DFT results

PBE+rVV10L run on CoCuSi₄ in #166, Ag substitutional on Cu (Ag_Cu), 1/4 substitution finished: density of states N(E) averaged over approximately E_F ± 0.4 eV = 0.294 states/eV per atom
PBEsol+D3(BJ) run on Ba₂HF₃ in #160, Se substitutional on F (Se_F) (site 3 of 3), 1/12 substitution finished: M_tot per cell = 1 μ_B, largest single-site spin moment (m_max) = 0.191 μ_B
DFT-PBEsol run on MoHf2C3 in P63mc, N substituting for C (next to 1 Hf and 3 Mo), 16.7% N finished: lattice constant a = 3.534 angstrom, cell length c = 15.79 angstrom, avg. dopant–NN distance (4 neighbors) = 2.103 angstrom, ΔV_atom/V_atom = -0.378 %
RPBE run on VTaO₄ in #109 (remark: doubtful: it includes the strain energy of another functional's geometry) finished: E_f = -2.44 eV per atom
WC run on zinc-blende AlP in F-43m finished: computed electronic band gap = 1.47 eV; vs measured: band gap = 2.45 eV (300 K, indirect)
DFT-PBEsol run on TiHfCN in R3m, Zr substituting for Hf (next to 6 N), 12.5% Zr finished: lattice constant a = 3.132 angstrom, cell length c = 30.38 angstrom, avg. dopant–NN distance (6 neighbors) = 2.240 angstrom, ΔV_atom/V_atom = 0.222 %
DFT-r2SCAN run on α-sodium iridate, neutral O-site vacancy (V_O) (site 2 of 2), 36 atoms/cell finished: density of states N(E) averaged over approximately E_F ± 0.4 eV = 0.334 states/eV per atom, degree of spin polarisation around E_F = -57.30 %, M_tot per cell = 5.99 μ_B, largest single-site spin moment (m_max) = 0.457 μ_B
PBE+D3(BJ) run on alpha-quartz germanium(IV) oxide in #152, (0001) slab, slab thickness = 5.8 Å finished: conduction band minimum below the vacuum level = 6.07 eV
PBE+D3(BJ) run on Sn₂GeSiO₈ in #82, neutral Si-on-Sn antisite (Si_Sn) (4-fold site), vs. pure elements, 24 atoms/cell (remark: doubtful: it includes the strain energy of another functional's geometry) finished: formation energy = -0.86 eV
DFT-PBE run on ScInSi₂O₇ in #5, Zn substitutional on In (Zn_In), 1/4 substitution finished: M_tot per cell = 1 μ_B, largest single-site spin moment (m_max) = 0.140 μ_B
PW91 run on Co3Fe2Ni in Pmm2 finished: density of states N(E) averaged over approximately E_F ± 0.4 eV = 1.079 states/eV per atom, degree of spin polarisation around E_F = -56.29 %, largest single-site spin moment (m_max) = 2.572 μ_B
PBE0@PBE run on CdZn₂Te₃ in #156 finished: computed electronic band gap = 2.55 eV